With r2SCAN + one-dimensional multiphonon theory with HSE06 coupling, we obtain for the In_Si-Ni_i associate in diamond cubic Si (net spin 1 μB at charge 0 and 0 μB at charge -1, in a metastable form at charge -1) (remark: from an extrapolated curve; other routes probably dominate; such values missed their lab check badly, and real capture can be far faster) a direct MPE hole capture cross section at 300 K (initial charge -1) of 2.9e-23 cm².
Calculations on the gas-phase dissociation MnCp(CO)(PH3)⁺ → MnCp(CO) + PH3⁺ with ωB97M-V//ωB97X-D3(BJ) (remark: not checked against measurements; a ground state's spin is unsure) yield a dissociation energy (T = 0 K) of 4.64 eV.
With PBEsol ΔSCF on r2SCAN+rVV10 geometries, we obtain for a C atom (in C10H15Sr; bonded to 3 H and C; one of 5 alike) of reacted Sr(C5Me5)2 (split into C10H15Sr (on O) and C10H16 (with H from the slab, with no bond to the surface)) on α-cristobalite SiO2(101) with 4.9 single silanols per nm² (coverage 0.61 per nm²) (remark: its lab check passed, but had no case like this; other products may be lower) a C 1s BE (vs. E_vac of the adsorbate-free surface, one-point calibration to experiment) of 289.70 eV.
With ωB97M-V/SMD//B3LYP-D4 with 12 explicit outer waters and a learned potential's vibrations, we obtain for the aqueous conversion of [Cu(C4H2O4)(H2O)3]⁻ (tetrahedral, singlet, ligand bound by 1 carboxyl O) to [Cu(C4H2O4)(H2O)]⁻ (T-shaped, singlet, ligand bound by 2 carboxyl O) (balanced by liquid water; ligand, in any protonation state: maleate) (remark: not checked against measurements; unsure by about 10 kJ/mol) a standard free energy change ΔG° at 25 °C of 20.0 kJ/mol.
Calculations on the band of the W-F stretch of F bonded to Ru and W (mixed with the skeletal bend at W bonded to five F and three Ru; the lower in wavenumber of 2 such; one mode per cell) at the reacting site after the step WF6 → WF5* + F* on pristine Ru(0001) slab (1.0 nm² cell) with PBEsol (remark: the product may have lower forms) yield an average length of the bonds undergoing the stretching vibration of 2.026 Å.
With LC-ωPBE-D3(BJ)/SMD//B3LYP-D4, we obtain for the aqueous oxidation of the Ge-Ge bond of Ge(GeH3)3-GeH3 (a cluster model of germanium) by H2O2 with HF (3 further explicit waters, etchant at 1 mol/L, its parts already together, one-step oxidation) (remark: this method missed its lab check; the change with temperature is unreliable; B3LYP-D4 and ωB97M-V disagree, so the saddle may be misplaced; ωB97M-V's barriers for Ge and SiGe are far above those from measured etch rates) a log10 of the pseudo-first-order Eyring rate constant per bond in s⁻¹ at 80 °C and 1 mol/L preassociated etchant of -17.1.
With RPBE, we obtain for Co substituting for Cu at the coincidence interface of Al-terminated θ-CuAl2(001) with Ta-terminated WC-type TaN(0001) (one solute atom per 1.08 nm², matched at 3:15 surface cells, rotated by 15°, TaN strained by 0.1% and -3.7%) (remark: the same calculation in r2SCAN missed its lab check; an idealized interface, with no sites tried inside the TaN; the conductor would break within itself first; the fracture surfaces are metastable) a Rice-Wang change in work of separation per solute atom, solute on the CuAl2 fracture surface (negative if embrittling) of 0.20 eV.
With r2SCAN+rVV10//rev-vdW-DF2, we obtain for CHCCHCCH adsorbed on Ir(100) (remark: the same calculation in rev-vdW-DF2 missed its lab check) a formation energy ΔEf with respect to gaseous CH4 and H2 of 4.50 eV.
Calculations on La on Hf's site next to interstitial Li in monoclinic HfO2 (P21/c) (charge +1, spin 1/2, about C1 symmetry, nucleus: Hf with 7 O at 2.01 to 2.21 Å, 2.21 Å from the atom with the most spin) with DD-PBE0 on HSE06 geometries (remark: the isotropic part lacks core polarization) yield a Hf-177 isotropic HFCC of -9.49 MHz and a ¹⁷⁷Hf dipolar HFC A_dip (A∥ = A_iso + 2A_dip) of -0.39 MHz.
Calculations on Ga on Al's site in AuAl2 (Fm-3m) (rich limits set by the pure elements or spontaneous vacancies, ignoring other compounds) with RPBE on r2SCAN geometries (remark: not checked against measurements) yield a heat of solution of bulk gallium at the Au-rich limit of -0.28 eV and a heat of solution of bulk gallium at the Al-rich limit of 0.35 eV.
With ωB97X-D3(BJ), we obtain for the gas-phase conversion of SiCl4 to SiCl3SCH3 via protonolysis by CH3SH with release of HCl an entropy change of the reaction at 298 K and 1 bar of -2.6 J/(mol K) and a zero-point energy correction to the reaction enthalpy of -3.5 kJ/mol.
With PBEsol on HSE06 geometries, we obtain for Co_i in zinc blende GaAs (F-43m, cubic) (charge +1, spin 1, about Td symmetry, nucleus: As with 4 Ga at 2.45 to 2.46 Å, 6.34 Å from the atom with the most spin, mean of 24 alike) an arsenic-75 quadrupolar coupling constant CQ of 3.52 MHz and a spin-up minus spin-down electron count in the atom's Voronoi cell of 0.003 electrons.